According to DFT-r2SCAN, diffusion of the pair of substitutional S and a vacancy on Ni sites along the Σ5 (310)[001] symmetric tilt grain boundary in CsCl-type NiAl (remark: not checked against measurements) has an energy change on moving the defect from bulk NiAl to the boundary (negative if energetically favourable) of -2.39 eV.